Simulation summary

We ran DFT-PBEsol on perovskite BaZrO3 ((111) film at 0% biaxial strain, space group P-1, pseudocubic axes a ≤ b ≤ c) (remark: the same calculation in r2SCAN+rVV10 missed its lab check; its symmetry isn't settled; r2SCAN+rVV10 missed a lab check of how strain shifts anatase's soft mode) and found that its frequency of the soft mode polarized along a is 103 1/cm, its polar soft-mode frequency ωSM along b is 103 1/cm, its frequency of the c-polarised soft phonon is 113 1/cm, its proportion of the ionic dielectric response along a arising from the soft phonon is 0.11, its soft-mode fraction of the ionic dielectric tensor component ε_ion,bb is 0.42 and its fraction of the c-axis ionic permittivity due to the soft mode is 0.45.
We ran DFT (LDA) on the rutile modification of TiO2 ((101) film at +1% biaxial strain, space group P21/c, the ideal rutile cell's axes) (remark: the same calculation in r2SCAN+rVV10 missed its lab check; r2SCAN+rVV10 missed a lab check of how strain shifts anatase's soft mode; undoped rutile TiO2 comes out much too soft) and found that its frequency of the soft mode polarized along a is 81 1/cm, its polar soft-mode frequency ωSM along b is 82 1/cm, its frequency of the c-polarised soft phonon is 81 1/cm, its proportion of the ionic dielectric response along a arising from the soft phonon is 0.51, its soft-mode fraction of the ionic dielectric tensor component ε_ion,bb is 0.25 and its fraction of the c-axis ionic permittivity due to the soft mode is 0.82.
We ran DFT-PBEsol on (Zn + Sb)-doped rutile TiO2 (8-f.u. cell, Ti sites substituted with 1 Zn and 2 Sb) (lowest arrangement found, stress-free, space group Imm2, the ideal rutile cell's axes a ≤ b) (remark: the same calculation in r2SCAN+rVV10 missed its lab check; the cell is polar, so this may be a frozen ferroelectric's response; its symmetry isn't settled; one mode may be slightly unstable; undoped rutile TiO2 comes out much too soft) and found that its frequency of the soft mode polarized along a is -12 1/cm, its polar soft-mode frequency ωSM along b is -12 1/cm, its frequency of the c-polarised soft phonon is 230 1/cm, its proportion of the ionic dielectric response along a arising from the soft phonon is 0.97, its soft-mode fraction of the ionic dielectric tensor component ε_ion,bb is 0.97 and its fraction of the c-axis ionic permittivity due to the soft mode is 0.24.
We ran r2SCAN+rVV10 on perovskite SrTiO3 with 6 Ca for Sr in 8 formula units (one quasi-random cell, stress-free, space group P42mc, pseudocubic axes a ≤ b ≤ c) (remark: this method missed its lab check; the perovskite cell's tilts and polarity may come from its cation order; the cell is polar, so this may be a frozen ferroelectric's response; omits the quantum motion that keeps real SrTiO3 non-polar) and found that its frequency of the soft mode polarized along a is 93 1/cm, its polar soft-mode frequency ωSM along b is 93 1/cm, its frequency of the c-polarised soft phonon is 92 1/cm, its proportion of the ionic dielectric response along a arising from the soft phonon is 0.64, its soft-mode fraction of the ionic dielectric tensor component ε_ion,bb is 0.64 and its fraction of the c-axis ionic permittivity due to the soft mode is 0.41.
We ran DFT (LDA) on a (110)-stacked superlattice of perovskite-structured SrTiO3 and BaZrO3 (1 and 1 cation planes in turn, stress-free, space group Fmm2, pseudocubic axes a ≤ b) (remark: the same calculation in r2SCAN+rVV10 missed its lab check; the cell is polar, so this may be a frozen ferroelectric's response; omits the quantum motion that keeps real SrTiO3 non-polar) and found that its frequency of the soft mode polarized along a is 147 1/cm, its polar soft-mode frequency ωSM along b is 147 1/cm, its frequency of the c-polarised soft phonon is 131 1/cm, its proportion of the ionic dielectric response along a arising from the soft phonon is 0.12, its soft-mode fraction of the ionic dielectric tensor component ε_ion,bb is 0.12 and its fraction of the c-axis ionic permittivity due to the soft mode is 0.44.
When perovskite CaHfO3 ((110) film at 0% biaxial strain, space group P-1, pseudocubic axes a ≤ b) is calculated with DFT-PBEsol (remark: the same calculation in r2SCAN+rVV10 missed its lab check; r2SCAN+rVV10 missed a lab check of how strain shifts anatase's soft mode), the frequency of the soft mode polarized along a is 80 1/cm, the polar soft-mode frequency ωSM along b is 180 1/cm, the frequency of the c-polarised soft phonon is 180 1/cm, the proportion of the ionic dielectric response along a arising from the soft phonon is 0.40, the soft-mode fraction of the ionic dielectric tensor component ε_ion,bb is 0.22 and the fraction of the c-axis ionic permittivity due to the soft mode is 0.22.
When Ba-doped SrTiO3 perovskite (1 Ba replacing Sr per 4 f.u.) ((001) film clamped to the lattice of SrMoO3, space group Pmm2, pseudocubic axes a ≤ b) is calculated with DFT-PBEsol (remark: the same calculation in r2SCAN+rVV10 missed its lab check; for one orientation of the dopants; the cell is polar, so this may be a frozen ferroelectric's response; its symmetry isn't settled; r2SCAN+rVV10 missed a lab check of how strain shifts anatase's soft mode; omits the quantum motion that keeps real SrTiO3 non-polar), the frequency of the soft mode polarized along a is 95 1/cm, the polar soft-mode frequency ωSM along b is 95 1/cm, the frequency of the c-polarised soft phonon is 85 1/cm, the proportion of the ionic dielectric response along a arising from the soft phonon is 0.11, the soft-mode fraction of the ionic dielectric tensor component ε_ion,bb is 0.11 and the fraction of the c-axis ionic permittivity due to the soft mode is 0.76.
When perovskite CaTiO3:Al,Nb (1 Al_Ti + 1 Nb_Ti per 8 f.u.) (lowest arrangement found, stress-free, space group P-1, pseudocubic axes a ≤ b ≤ c) is calculated with r2SCAN+rVV10 (remark: this method missed its lab check), the frequency of the soft mode polarized along a is 71 1/cm, the polar soft-mode frequency ωSM along b is 71 1/cm, the frequency of the c-polarised soft phonon is 71 1/cm, the proportion of the ionic dielectric response along a arising from the soft phonon is 0.35, the soft-mode fraction of the ionic dielectric tensor component ε_ion,bb is 0.27 and the fraction of the c-axis ionic permittivity due to the soft mode is 0.52.